DFT results

Q: What does r2SCAN on HSE06 geometries give for titanium replacing hafnium adjacent to carbon replacing oxygen (Ti_{Hf}–C_{O}) in ferroelectric orthorhombic hafnium oxide (charge -1, spin 1/2, on the O site with 3 Hf at a mean 2.10 Å, about C1 symmetry, nucleus: Hf with 6 O at 2.03 to 2.29 Å and 1 C at 2.25 Å, 2.25 Å from the atom with the most spin) (remark: hardly checked against measurements for such a metal; this charge is never the stable one; the electron may be partly the host's own; the isotropic part lacks core polarization)?
A: The isotropic ¹⁷⁷Hf hyperfine coupling a is -10.3 MHz and the axial ¹⁷⁷Hf hyperfine coupling b (A∥ = a + 2b) is 1.06 MHz.

Q: What does optB88-vdW//rev-vdW-DF2 give for the reaction H2* + Cl* → HCl* + H* on Si-terminated NiSi2(111) precovered with 9.5 Cl per nm² (supercell area of 1.15 nm²) (remark: not checked against measurements; the surface itself rearranges)?
A: The reaction energy (each species adsorbed separately) is 0.04 eV.

Q: What does rev-vdW-DF2 give for the reaction Ni(CH2CHCH)* → Ni* + CH2CHCH* on Al-terminated NiAl(100)?
A: The Ni-C distance in the transition state (breaking bond) is 2.71 Å, the magnitude of the transition state's imaginary frequency (rigid slab) is 37 cm-1, the net Bader charge on the adsorbate in the transition state is -3.20 e and the zero-point correction to the forward barrier is -0.06 eV.

Task: estimate the transition-state theory with Eckart tunneling on r2SCAN-D4//ωB97X-D3(BJ) result for the oxidative addition reaction PtCl2(CO) + H2S → PtH(SH)Cl2(CO) in the gas phase (remark: the same calculation in ωB97M-V missed its lab check on rates; overstated, as the saddle lies below the reactants; may be far slower at low pressure; the pair may be trapped as a complex).
Answer: log10 of the rate constant in cm³ molecule⁻¹ s⁻¹ (100 °C, high-pressure limit) -9.7, log10 of the rate constant in cm³ molecule⁻¹ s⁻¹ (200 °C, high-pressure limit) -10.2, log10 of the rate constant in cm³ molecule⁻¹ s⁻¹ (300 °C, high-pressure limit) -10.7 and log10 of the rate constant in cm³ molecule⁻¹ s⁻¹ (400 °C, high-pressure limit) -11.1

Task: estimate the LAK on r2SCAN geometries result for an O atom (neighbours Ga at 1.90 Å (which has 4 O), Zn at 2.03 Å (5 O), In at 2.20 Å (3 O), In at 2.29 Å (5 O); 4.51 Å from the defect) at an O vacancy holding one H (charge 0; as H on metal; the missing O was bonded to 3 In and 1 Ga; nearest metals Ga at 1.8 Å, In at 2.3 Å, In at 2.5 Å, In at 2.8 Å and In at 3.5 Å) in amorphous InGaZnO_x (In/Ga/Zn molar ratio 10/1/1) (remark: not checked against measurements; a learned potential made the glass; it may ionize in a larger cell; this form is never the stable one in HSE06).
Answer: isotropic ¹⁷O hyperfine coupling -48.0 MHz, principal ¹⁷O hyperfine value (smallest in size) -37.8 MHz, principal ¹⁷O hyperfine value (middle in size) -38.2 MHz and principal ¹⁷O hyperfine value (largest in size) -68.0 MHz

Task: estimate the HSE06 on r2SCAN geometries result for one extra Co atom in a BPSG network with three B and two P to every 14 Si (mean of per-cell minimum-energy sites) (remark: not checked against measurements; the glass is a bond-switching model).
Answer: transition level above valence band (+2/+1) 2.91 eV, transition level above valence band (+1/0) 4.13 eV and transition level above valence band (0/-1) 4.98 eV

Q: What does r2SCAN+rVV10 give for one P atom on freestanding h-BN monolayer with a V_B defect having its 3 rim sites occupied by substitutional O (remark: barely checked against measurements)?
A: The binding energy (at its deepest site, against the free atom, positive if bound) is 0.15 eV and the energy relative to an adatom on the pristine sheet (at its deepest site) is -0.02 eV.

Task: estimate the r2SCAN+rVV10 result for the W/o-ZrO2/W stack in short circuit ((001)-oriented Pca2_1 film, (110)-oriented metal) (8 cation planes thick, bcc W strained to fit the film, abrupt single-domain model, polarization counted from cubic fluorite, with 1/2 N added for each outermost cation at its top interface, polarized away from the top interface) (remark: not checked against measurements; includes any change in the interface's reconstruction).
Answer: energy change from the stoichiometric interface (relative to N2 at 0 K, uncorrected) -2.29 eV per N added